First-principles data

Q: What does r²SCAN+D4 give for Ba2N in R-3m (-2.4% biaxial strain in the (0001) plane)?
A: The electronic density of states near the Fermi level (within about 0.2 eV) is 0.562 states/eV per atom and the mean carrier speed at the Fermi energy is 3.018 10⁵ m/s.